Computed values

formula & space group & theory & result \\
\hline
RhAgGeS$_4$ & Imma & DFT-r2SCAN & m$_e$* (DOS) 0.60 m_e; conduction band effective density of states N$_c$ at 300 K 1.2e+19 cm^-3; spacing of the two lowest CBs 0.10 eV; hole effective mass 0.83 m_e; valence-band density-of-states effective mass 1.7 m_e; effective density of states at the valence band edge at 300 K 5.5e+19 cm^-3 \\
Ru4Al13 & C2/m & DFT-r2SCAN & enthalpy of formation -0.57 eV per atom \\